{"compound": "intermetallic Fe4Co2PtNi", "space_group": "No. 38", "system": "-3.6% uniaxial strain along [100], other dimensions held", "method": "DFT (PBEsol)", "density of electronic states g(E) within roughly 0.2 eV on either side of the Fermi level [states/eV per atom]": 0.803, "spin polarization ratio near the Fermi energy [%]": -50.23, "maximum spin magnetic moment on a single atom [μB]": 2.627, "uniaxial normal stress (compression negative) [GPa]": -12.08}
{"compound": "Al4GaP7N12", "space_group": "P3m1", "method": "DFT (PBEsol)", "density [g/cm3]": 3.607, "⟨d_NN⟩ [Å]": 1.779, "unit-cell parameter a [Å]": 6.680, "unit cell dimension c [Å]": 6.701, "average P-site bond length (4 nearest neighbors) [Å]": 1.890}
{"compound": "hafnium zirconium nitride (HfZrN)", "space_group": "No. 6", "system": "+0.75% biaxial strain in the (001) plane", "method": "r2SCAN meta-GGA", "unit-cell parameter a [Å]": 5.514, "cell length b [Å]": 3.285, "unit cell dimension c [Å]": 10.47, "density [g/cm3]": 9.936, "⟨d_NN⟩ [Å]": 2.248, "distance from hafnium to the closest atom in its first coordination shell [Å]": 2.229}
{"compound": "manganese nickel silver phosphide (Mn3Ni2AgP3)", "space_group": "No. 38", "system": "-0.8% biaxial strain in the (001) plane", "method": "DFT-LDA", "density of electronic states g(E) within roughly 0.2 eV on either side of the Fermi level [states/eV per atom]": 0.626, "spin polarization ratio near the Fermi energy [%]": -38.33, "maximum spin magnetic moment on a single atom [μB]": 2.002}
{"compound": "intermetallic ScMnNiGa2", "space_group": "No. 129", "method": "DFT (PBE)", "maximum spin magnetic moment on a single atom [μB]": 2.700}
{"compound": "YPd3N2I2", "space_group": "Cc", "method": "DFT (PBE)", "E_form [eV per atom]": -0.2}
{"compound": "intermetallic Eu3Pr4Ir3", "space_group": "No. 186", "method": "PBE+U", "mean atomic volume [Å3/atom]": 31}
{"compound": "LiPb2O6I", "space_group": "Fm-3m", "method": "HSE06@PBE", "calculated minimum direct band gap [eV]": 3.993}